Calculated properties

Formula; Case; Method; Remark; Approximate partial molar volume of carbon (per atom) [Å³]; Shift in the cell's net magnetic moment on C addition [μ_B]; Largest displacement of any host atom (here Ti) [angstrom]
additional C atom in a-Al60Ti40; in one cell, at the most stable site, with nearby atoms Ti 2.00, Ti 2.03, Al 2.14, Ti 2.15, Ti 2.18, Ti 2.25 Å away; DFT-r2SCAN; a learned potential made the glass; 5.0; -1.79; 0.33